Simulation summary

According to PBEsol, BaPd<sub>2</sub>Au(11-20) in R-3m (11.6 Å slab) has a WF of 3.76 eV. According to r2SCAN, Mo substituting for Hf in Sc4Hf3TaN8 in R-3m (1 in 6) has a unit-cell parameter a of 6.320 angstrom, a c-axis lattice parameter of 15.53 angstrom, a ⟨d⟩ from the doped site to its 6 NNs of 2.270 angstrom and a relative change in volume per atom of -0.942 %. According to r2SCAN, the (110) surface of Ge5Te6 in C2/m (11.6 Å film) has a calculated direct gap E<sub>g</sub>,dir of 0.518 eV. According to r2SCAN, the point defect v<sub>Pt</sub> (q = 0) in RhPtGe in F-43m (24-atom supercell) has an average outward displacement of the defect's nearest neighbors of -0.059 angstrom and a largest atomic shift in the host crystal of 0.059 angstrom. According to HSE06, the point defect v<sub>Mg</sub> (q = 0) (next to 4 Mg and 4 Zn) in Mg<sub>2</sub>ScZn in F-43m (32-atom supercell) has an average DOS within approximately ±0.4 eV of the Fermi level of 0.342 states/eV per atom. At the r2SCAN+SOC level, TaAu2 in Cmmm shows an average DOS within approximately ±0.4 eV of the Fermi level of 0.338 states/eV per atom. According to PBEsol, Ca<sub>3</sub>In<sub>3</sub>Sn<sub>2</sub>(010) in Cmcm (11.6 Å slab) has a WF of 3.13 eV. At the TM level, Hf<sub>4</sub>ZrCu in P4/mmm shows a calculated band gap of 0.00 eV. According to PBEsol, the point defect Au<sub>Zn</sub> (4-fold site) in La<sub>2</sub>ScZn<sub>3</sub>Ga<sub>4</sub> in C222 (substituted fraction x = 1/9) has an average DOS within approximately ±0.4 eV of the Fermi level of 0.467 states/eV per atom. At the PBEsol level, Ti2Co4Al3 in P-3m1 shows an average DOS within approximately ±0.4 eV of the Fermi level of 0.683 states/eV per atom, a spin polarisation near the Fermi level of 14.09 % and a largest local magnetic moment (spin contribution) of 0.459 μB. According to mBEEF, the point defect Ir<sub>Co</sub> in TiCoNiZn in I-4m2 (substituted fraction x = 1/8) has an average DOS within approximately ±0.4 eV of the Fermi level of 0.506 states/eV per atom. According to vdW-DF, Fe<sub>2</sub>AgS<sub>3</sub> in Cmce has an average DOS within approximately ±0.4 eV of the Fermi level of 0.797 states/eV per atom. According to PBEsol+DMFT, the point defect v<sub>O</sub> (q = 0) (6-fold site) in Sr<sub>6</sub>NbO<sub>8</sub> in Fm-3m (30-atom supercell) has a largest screened d-shell local moment in the paramagnetic phase of 0.858 μB and a largest instantaneous d-electron local moment of 1.470 μB. According to HSE06+D3(BJ), a free-standing 2D crystal of VSnS<sub>4</sub> in P2/c (1 monolayer) has a largest local magnetic moment (spin contribution) of 1.126 μB. At the PBEsol level, the point defect O<sub>i</sub> (q = 0) in YCuF<sub>6</sub> in R-3 (32-atom supercell) shows a calculated widest DOS gap near the Fermi level E<sub>F</sub> of 3.012 eV and a calculated energy of the lowest unoccupied state relative to the highest occupied state of 0.200 eV. According to MACE-MPA-0+D3(BJ) (machine-learned potential), PdSeI<sub>2</sub>(010) in P-1 (12.8 Å slab) has a γ<sub>surf</sub> of 0.44 J m⁻².